compound, case, method, remark, O 1s core-level shift (CLS) from the mean O binding energy in the pristine film [eV]
"a-InGaZnO4 (low density, 5.24 g/cc)", "O atom (of a hydroxyl; neighbours Zn at 2.01 Å (which has 4 O), In at 2.26 Å (6 O), In at 2.29 Å (3 O); H at 0.972 Å; 0.97 Å from the defect) at interstitial H (charge -1; as a hydroxyl; nearest metals Zn at 2.4 Å, Ga at 2.6 Å, In at 2.6 Å, In at 2.7 Å and Ga at 2.9 Å)", HSE06 ΔSCF on r2SCAN geometries, "a learned potential made the glass; metals trap two of the electrons, and in HSE06 such forms are almost never as stable as charge +1; without the cell's charged background, about 0.2 eV higher per unit of positive charge", 1.52